a single Ru adatom on one layer of pseudomorphic Pd on Mo(110); r2SCAN+rVV10 (remark: the added element's arrangement is assumed); distance to the nearest Pd atom (at its lowest site) 2.52 Å; height above the clean surface's outermost atom (at its lowest site) 1.77 Å; Bader charge (at its lowest site) 0.21 e; magnitude of its Hirshfeld spin moment (at its lowest site) 2.78 μB
single O atom adsorbed on Pd(111); DFT-PBEsol; distance to the nearest Pd atom (at its lowest site) 1.97 Å; height above the clean surface's outermost atom (at its lowest site) 1.13 Å; Bader charge (at its lowest site) -0.68 e; magnitude of its Hirshfeld spin moment (at its lowest site) 0.00 μB; energy in the hcp hollow less that in the fcc hollow 0.218 eV
lone ruthenium adatom on a pseudomorphic Pd monolayer film on Cu(111); r2SCAN+rVV10 (remark: a lower site may have been missed; the added element's arrangement is assumed); distance to the nearest Pd atom (at the easiest hop's saddle) 2.52 Å; height above the clean surface's outermost atom (at the easiest hop's saddle) 2.17 Å; Bader charge (at the easiest hop's saddle) 0.36 e; magnitude of its Hirshfeld spin moment (at the easiest hop's saddle) 2.97 μB
a single Ru adatom on one layer of pseudomorphic Pd on Ru(0001); r2SCAN+rVV10 (remark: the added element's arrangement is assumed); distance to the nearest Pd atom (at the easiest hop's saddle) 2.46 Å; height above the clean surface's outermost atom (at the easiest hop's saddle) 1.96 Å; Bader charge (at the easiest hop's saddle) 0.35 e; magnitude of its Hirshfeld spin moment (at the easiest hop's saddle) 3.04 μB